crystal	symmetry	case	method	remark	result
GaN	-	N on the Ga site, ground-state configuration in each charge state	r²SCAN	not checked against measurements	P_min (q = +1, EF at VBM), lowest principal value of the elastic dipole tensor Pij (P > 0 for expansion) -13.6 eV; median eigenvalue of Pij for q = +1 and EF = Ev (positive = lattice expansion) -13.6 eV; largest principal value of the elastic dipole tensor in charge state +1 with the Fermi level at the VBM (positive for lattice expansion) 1.3 eV
alpha-quartz SiO2	P3221	Bi on Si's site, in its lowest form at each charge	HSE	the supercell may bias an open shell's anisotropy; not checked against measurements	minimum principal component of the elastic dipole tensor for q = 0 (positive = expansive) -0.7 eV; second-largest principal component of the elastic dipole tensor for charge state 0 (positive if the defect expands the lattice) 5.8 eV; largest principal value of the elastic dipole tensor in charge state 0 (positive for lattice expansion) 8.0 eV
wurtzite AlN	P63mc	Ge on N's site, in its lowest form at each charge	DD-r²SCAN	not checked against measurements	minimum principal component of the elastic dipole tensor for q = 0 (positive = expansive) 21.0 eV; second-largest principal component of the elastic dipole tensor for charge state 0 (positive if the defect expands the lattice) 26.5 eV; largest principal value of the elastic dipole tensor in charge state 0 (positive for lattice expansion) 28.1 eV
diamond cubic Si	Fd-3m	Al on Si's site next to As on Si's site, in its lowest form at each charge	HSE	-	minimum principal component of the elastic dipole tensor for q = 0 (positive = expansive) 3.9 eV; second-largest principal component of the elastic dipole tensor for charge state 0 (positive if the defect expands the lattice) 4.5 eV; largest principal value of the elastic dipole tensor in charge state 0 (positive for lattice expansion) 4.5 eV
HfO2	Pca21	F on O's site next to a vacancy of Hf, in its lowest form at each charge	r²SCAN	not checked against measurements	P_min (q = -3, EF at VBM), lowest principal value of the elastic dipole tensor Pij (P > 0 for expansion) 3.8 eV; median eigenvalue of Pij for q = -3 and EF = Ev (positive = lattice expansion) 12.5 eV; largest principal value of the elastic dipole tensor in charge state -3 with the Fermi level at the VBM (positive for lattice expansion) 14.6 eV
C	Fd-3m	interstitial N, in its lowest form at each charge	r²SCAN	-	minimum principal component of the elastic dipole tensor for q = 0 (positive = expansive) 11.6 eV; second-largest principal component of the elastic dipole tensor for charge state 0 (positive if the defect expands the lattice) 13.4 eV; largest principal value of the elastic dipole tensor in charge state 0 (positive for lattice expansion) 60.0 eV
monoclinic Ga2O3	-	N-H pair (N_O–H_i), ground-state configuration in each charge state	r²SCAN	the pair may not be bound; not checked against measurements	P_min (q = +2, EF at VBM), lowest principal value of the elastic dipole tensor Pij (P > 0 for expansion) -4.7 eV; median eigenvalue of Pij for q = +2 and EF = Ev (positive = lattice expansion) 8.8 eV; largest principal value of the elastic dipole tensor in charge state +2 with the Fermi level at the VBM (positive for lattice expansion) 12.0 eV
beta-Si3N4	P63/m, #176	Si self-interstitial, ground-state configuration in each charge state	DD-r²SCAN	the supercell may bias an open shell's anisotropy; not checked against measurements	P_min (q = +1, EF at VBM), lowest principal value of the elastic dipole tensor Pij (P > 0 for expansion) -0.4 eV; median eigenvalue of Pij for q = +1 and EF = Ev (positive = lattice expansion) 10.9 eV; largest principal value of the elastic dipole tensor in charge state +1 with the Fermi level at the VBM (positive for lattice expansion) 10.9 eV
C54 TiSi2	-	Ni-vacancy pair (Ni_Ti–V_Ti), in the lowest-energy configuration along its migration path	GGA-PBEsol	not checked against measurements	lowest eigenvalue of the elastic dipole tensor (positive for lattice expansion) -13.4 eV; middle principal value of the elastic dipole tensor Pij (positive = expands the crystal) -8.8 eV; elastic dipole tensor, max. principal value (> 0 for expansion) -4.8 eV
3C-SiC	F-43m	Si on C's site, in its lowest form at each charge	DD-r²SCAN	not checked against measurements	P_min (q = +1, EF at VBM), lowest principal value of the elastic dipole tensor Pij (P > 0 for expansion) 15.5 eV; median eigenvalue of Pij for q = +1 and EF = Ev (positive = lattice expansion) 24.5 eV; largest principal value of the elastic dipole tensor in charge state +1 with the Fermi level at the VBM (positive for lattice expansion) 24.5 eV
corundum (Al2O3)	-	vacancy-H pair (V_Al–H_i), ground-state configuration in each charge state	HSE	not checked against measurements	P_min (q = -2, EF at VBM), lowest principal value of the elastic dipole tensor Pij (P > 0 for expansion) -1.0 eV; median eigenvalue of Pij for q = -2 and EF = Ev (positive = lattice expansion) 9.6 eV; largest principal value of the elastic dipole tensor in charge state -2 with the Fermi level at the VBM (positive for lattice expansion) 13.8 eV
InGaZnO4	P2/m	Li on Zn's site next to Sn on In's site, with its cations ordered, in its lowest form at each charge	HSEsol	the pair may not be bound; the supercell may bias an open shell's anisotropy; not checked against measurements	P_min (q = +2, EF at VBM), lowest principal value of the elastic dipole tensor Pij (P > 0 for expansion) -3.9 eV; median eigenvalue of Pij for q = +2 and EF = Ev (positive = lattice expansion) 0.3 eV; largest principal value of the elastic dipole tensor in charge state +2 with the Fermi level at the VBM (positive for lattice expansion) 9.8 eV
FeSi-type CoSi	-	Mn atom occupying a Co lattice site	RPBE	not checked against measurements	lowest eigenvalue of the elastic dipole tensor (positive for lattice expansion) 1.9 eV; middle principal value of the elastic dipole tensor Pij (positive = expands the crystal) 2.8 eV; elastic dipole tensor, max. principal value (> 0 for expansion) 2.8 eV
HfSiO4	I41/amd, #141	Hf monovacancy, ground-state configuration in each charge state	DD-r²SCAN	not checked against measurements	P_min (q = -2, EF at VBM), lowest principal value of the elastic dipole tensor Pij (P > 0 for expansion) 2.2 eV; median eigenvalue of Pij for q = -2 and EF = Ev (positive = lattice expansion) 14.9 eV; largest principal value of the elastic dipole tensor in charge state -2 with the Fermi level at the VBM (positive for lattice expansion) 16.1 eV
BN	F-43m, #216	N on the B site, ground-state configuration in each charge state	DD-r²SCAN	not checked against measurements	minimum principal component of the elastic dipole tensor for q = 0 (positive = expansive) -5.7 eV; second-largest principal component of the elastic dipole tensor for charge state 0 (positive if the defect expands the lattice) -5.7 eV; largest principal value of the elastic dipole tensor in charge state 0 (positive for lattice expansion) 25.2 eV
ZrHfO4	Pc, #7	vacancy-H pair (V_O–H_i), chemically ordered alloy, most stable configuration at every charge state	r²SCAN	not checked against measurements	P_min (q = -3, EF at VBM), lowest principal value of the elastic dipole tensor Pij (P > 0 for expansion) -5.4 eV; median eigenvalue of Pij for q = -3 and EF = Ev (positive = lattice expansion) 8.5 eV; largest principal value of the elastic dipole tensor in charge state -3 with the Fermi level at the VBM (positive for lattice expansion) 15.3 eV